First-principles data

A complex of Y on the Zr site and the O vacancy in ZrHfO4 (Pc) (polar orthorhombic phase, Hf and Zr in alternate (001) planes, charge +1, on the O site with 2 Zr at 2.04 to 2.16 Å and 1 Hf at 2.13 Å, atom: Y with 7 O at 2.18 to 2.87 Å, part of the defect) was studied in PBEsol ΔSCF on r2SCAN geometries (remark: such values missed their lab check, which had only other elements), where its ΔEB(Y 3d) relative to Y_Hf (q = -1) equals 0.83 eV.
Within PBEsol ΔSCF on HSE06 geometries, a Y atom (bonded to 6 O at 2.13 to 2.67 Å; 0.5 Å into the amorphous Y2O3 from the interface) in a stack of a-Y2O3/a-SiO2 stack (remark: atoms' shifts narrowly missed their lab check; one small model of the interface) is found to have a ΔEB(Y 3d) referenced to the average line position inside the a-Y2O3 layer of 0.89 eV, an initial-state (IS) term of the Y 3d core-level shift (CLS) with the mean line inside the amorphous Y2O3 taken as zero of 0.75 eV and a final-state (relaxation) component of the Y 3d chemical shift referenced to the mean peak position inside the amorphous Y2O3 of 0.14 eV.